First-principles data

At the a photodiode's simulation (drift-diffusion, with G0W0's gap and AMSET on r2SCAN's bands) level, Dy3GaO6 in Cmc21 (wavelength: 213, thickness: 1200, diameter: 40, bias: 3, gap: G0W0, bands: semilocal) shows a quantum efficiency at a wavelength of 213 nm of 0.00 % and a bandwidth-efficiency product (BEP) of 0.00 GHz. At the r2SCAN level, CaMn2Al10 in Fmmm shows a net magnetization of 0.36 Bohr magnetons per atom.